Calculations on monoclinic SnHgAg₂SeS₃ (Cm, no. 8) with r2SCAN yield a mass per unit volume of 5.782 g/cc, a mean NN distance of 2.490 Å, a lattice parameter a of 8.292 Å, a b-axis lattice constant of 8.166 Å, a c of 7.295 Å and a β (conventional cell) of 124.3 degrees.

Calculations on tetragonal Tl₂ZnSiSe₄ (I4̄2m, no. 121) with PBEsol yield an elastic stiffness constant C13 of 18.61 GPa, an elastic stiffness constant C33 of 88.54 GPa, an elastic stiffness constant C44 of 12.77 GPa, a Poisson's ratio (Hill) of 0.304, a polycrystalline longitudinal elastic wave velocity vl of 2.786 km s⁻¹ and a shear sound speed (polycrystalline) of 1.478 km s⁻¹.

Calculations on tetragonal Cu₃Nb (I4/mmm, no. 139) with LDA yield a min. optical phonon freq. at Γ (imag. as negative) of 176.3 1/cm.

Calculations on rhombohedral In₂CdGeO₆ (R3̄, no. 148) (using the CdIn₂SnO₆ cell parameters) with M06 yield a calculated Eg of 2.39 eV.

Calculations on Pb3STeSe (Cmcm) with optB86b-vdW (remark: doubtful: the cell and its end members may not have kept one structure) yield an enthalpy of mixing ΔH_mix from the I4/mmm end members Pb₃SSe₂ and Pb₃STe₂ of 15.03 meV per atom.

Calculations on tetragonal indium orthoarsenate (I4̄, no. 82) (using the InPO₄ cell parameters) with HSE06+BSE yield a binding energy of the first direct exciton of 1.363 eV, an energy of the first bright exciton of 3.849 eV and a n(589 nm) with excitonic effects of 1.780.

With PET-OMat-S (machine-learned potential), we obtain for ZrVO4 (Pc) a bulk elastic modulus of 191 GPa.

Calculations on tetragonal AgCuCa₁₀ (I4/mmm, no. 139) with r2SCAN yield a mass per unit volume of 2.190 g/cc, a mean NN distance of 3.467 Å, a lattice parameter a of 5.322 Å, a c of 30.62 Å, an average bond length from Ag to its 8 closest atoms of 3.171 Å and an average bond length from Cu to its 8 closest atoms of 3.171 Å.

Calculations on ScNi2Si (P63/mmc) with r2SCAN yield a room-temperature resistivity of 13.6 uOhm cm.

Calculations on monoclinic Na₂H₂S (C2/c, no. 15) with PET-MAD-S 1.6 (machine-learned potential) yield an E_form of -0.72 eV atom⁻¹.

With HSE06, we obtain for rhombohedral InLaS₂ (R3̄m, no. 166) a calculated Eg of 2.17 eV.

Calculations on TiFeO3 (Amm2) with HISS (remark: doubtful) yield a calculated Eg of 2.64 eV.

Calculations on tetragonal Au₂ScSb (P4/mmm, no. 123) with PBEsol yield a bulk elastic modulus of 115 GPa.

Calculations on tetragonal Cu₂AgNi (I4̄m2, no. 119) with r2SCAN yield an electronic density of states near the Fermi level (within about 0.2 eV) of 0.450 states/eV per atom, an average band velocity magnitude at EF of 5.994 10⁵ m/s, a direction-averaged Drude plasma frequency of 6.132 eV, an intraband plasma frequency ωp (E ∥ ab) of 6.037 eV, a Drude plasma energy ħω_p along the c axis of 6.319 eV and an orientation-averaged ρλ product of 8.604 10⁻¹⁶ Ω m².

With r2SCAN, we obtain for trigonal PtSrSeO₆ (P312, no. 149) (using the SrPtWO₆ cell parameters) a mean NN distance of 1.951 Å and an average nearest-neighbor distance at the 6-coordinate Se site of 1.851 Å.

Calculations on cubic RhCr₂ (Fd3̄m, no. 227) with HSE06 yield a Poisson's ratio (Hill) of 0.287, a polycrystalline longitudinal elastic wave velocity vl of 7.032 km s⁻¹, a shear sound speed (polycrystalline) of 3.845 km s⁻¹ and a Debye temperature derived from elastic moduli of 558.8 K.

Calculations on trigonal Sr₂CN₂F₂ (P3̄m1, no. 164) (+0.5% uniaxial strain parallel to [11̄00]) with optPBE-vdW (remark: without LO-TO splitting) yield a highest phonon wavenumber at q = 0 (without LO–TO splitting) of 2071 1/cm.

With LDA, we obtain for BeHgMg2Te4 (R3m) an E_form of -0.47 eV atom⁻¹.

With PBEsol, we obtain for trigonal ordered Cd₀.₈₇₅Zn₀.₁₂₅Te (P3m1, no. 156) an atomic volume of 33.4 Å^3/atom.

Calculations on monoclinic GeSi₃C₃Sn (Cm, no. 8) with HSE06 yield an electron effective mass of 0.22 mₑ.

With r2SCAN, we obtain for trigonal Zn₅HgS₃Te₃ (P3m1, no. 156) a min. optical phonon freq. at Γ (imag. as negative) of 15.63 1/cm.

With PBEsol, we obtain for tetragonal GaNi₂Co (P4/mmm, no. 123) a net magnetic moment μ of 0.47 μB per atom.

Calculations on FeAl (Pm-3m) with optB86b-vdW (remark: doubtful: the cell isn't fully relaxed) yield a net magnetic moment μ of 0.33 μB per atom.

With PET-MAD-S 1.6 (machine-learned potential), we obtain for orthorhombic Mo₃V₂Zr (Cmmm, no. 65) a Hill shear modulus of 45.68 GPa, a VRH Young's modulus of 124.6 GPa, a Poisson's ratio (Hill) of 0.364, a polycrystalline longitudinal elastic wave velocity vl of 5.054 km s⁻¹, a shear sound speed (polycrystalline) of 2.336 km s⁻¹ and a Debye temperature derived from elastic moduli of 311.5 K.

With HSE06, we obtain for tetragonal Nb₂HfN (P4/nmm, no. 129) a bulk elastic modulus of 212 GPa.

With PET-OMat-S (machine-learned potential), we obtain for rhombohedral InSbSe₂ (R3̄m, no. 166) an elastic stiffness constant C44 of 27.72 GPa, a Poisson's ratio (Hill) of 0.327, a polycrystalline longitudinal elastic wave velocity vl of 3.376 km s⁻¹, a shear sound speed (polycrystalline) of 1.711 km s⁻¹ and a Debye temperature derived from elastic moduli of 187.8 K.

With HSE06, we obtain for Ti2NbPd (Fm-3m) a min. optical phonon freq. at Γ (imag. as negative) of 188.0 1/cm.

Calculations on zincite (zinc monoxide) ([11̄00], [112̄0] shear strain component = +4.5%) with PBEsol yield an energy relative to the unstrained structure of 2.926 meV per atom and a shearing stress (τ) of 1.774 GPa.

Calculations on monoclinic As₄Se₃SCl₄ (Cm, no. 8) with rSCAN yield an electron effective mass of 0.51 mₑ.

Calculations on tetragonal AuAg₂Hf (I4/mmm, no. 139) with WC yield a min. optical phonon freq. at Γ (imag. as negative) of 109.5 1/cm.

Calculations on cubic TaSnK₂O₆ (Fm3̄m, no. 225) with SevenNet-l3i5 (machine-learned potential) (remark: without LO-TO splitting) yield a highest phonon wavenumber at q = 0 (without LO–TO splitting) of 841 1/cm.

Calculations on rhombohedral CdSrC₂N₄ (R3̄m, no. 166) (2/2 SL) with optB88-vdW (remark: doubtful: it includes the strain energy of another functional's geometry) yield an E_form of -0.56 eV atom⁻¹.